{"compound": "HfTa2Zr3GaBi2", "space_group": "Amm2", "method": "DFT-PBEsol", "remark": "doubtful: the reference from which the result counts may be unsound", "energy of mixing from Hf3Zr3GaBi2 and Ta3Zr3GaBi2 in the P-62m structure [meV/atom]": -1.869}
{"compound": "Hf2TaZr3GaBi2", "space_group": "Amm2", "method": "DFT-HSE06", "remark": "doubtful: it includes the strain energy of another functional's geometry", "energy of mixing from Hf3Zr3GaBi2 and Ta3Zr3GaBi2 in the P-62m structure [meV/atom]": -9.512}